First-principles data

At the r2SCAN+rVV10 level, BaSr2Cl6 in No. 139 shows a magnetization M of 0.00 Bohr magnetons per atom.

At the DFT (r2SCAN) level, LuPd2Pb in No. 62 shows a theoretical density of 11.89 g/cm3, a decomposition energy (negative if stable) of 128 meV per atom, a cohesive energy (E_coh) of 4.43 eV/atom and a density of states at the Fermi level of 0.33 per eV per atom.

At the DFT-PBE level, Cr3FeB2 in No. 43 (spin-unpolarized) shows an incompressibility of 301 GPa.

At the r2SCAN+rVV10 level, RbHgCl3 in C2/m shows a cell volume per atom of 29.2 Å³ per atom.

At the DFT (r2SCAN) level, TbLu3C2F2 in No. 160 shows a cell volume per atom of 16.8 Å³ per atom.

At the r2SCAN+U level, LiNiMnO4 in No. 10 shows a theoretical density of 4.50 g/cm3.

According to DFT (r2SCAN), Nd5AgSe8 in No. 82 has a theoretical density of 6.82 g/cm3 and a decomposition energy (negative if stable) of 23 meV per atom.

According to r2SCAN+U, LiReO4 in Fdd2 has a theoretical density of 3.48 g/cm3 and a decomposition energy (negative if stable) of 21 meV per atom. In the lab, LiReO4 (P-1) shows a density of 4.81 g/cm³.

According to DFT (r2SCAN), YGa3 in No. 194 has a theoretical density of 6.45 g/cm3, a decomposition energy (negative if stable) of 6 meV per atom, a cohesive energy (E_coh) of 3.74 eV/atom and a density of states at the Fermi level of 0.25 per eV per atom.

According to hybrid DFT (HSE06), Lu2Hf4O11 in Cm has a magnetization M of 0.00 Bohr magnetons per atom.

At the DFT (r2SCAN) level, RbBeAs in No. 129 shows a theoretical density of 3.97 g/cm3, a decomposition energy (negative if stable) of 141 meV per atom and a cohesive energy (E_coh) of 2.89 eV/atom.

At the DFT (r2SCAN) level, ScNbO4 in I41/a (no spin) shows a formation energy from the elements of -3.33 eV/atom.

According to DFT (r2SCAN), LiMnAlAs2 in P-4m2 has a theoretical minimum vertical gap between the valence and conduction bands of 1.51 eV.

According to DFT (r2SCAN), CdRhF6 in No. 148 has an energy required to liberate one F2 molecule of 2.69 eV per molecule and a first-stage gravimetric F2 release capacity of 5.8 %.

According to DFT (r2SCAN), CdSnBi in C2/m has a cell volume per atom of 35.5 Å³ per atom.

At the DFT (r2SCAN) level, YNiAlSi in Cmc21 shows a G-modulus of 60 GPa and a Young's modulus E of 150 GPa.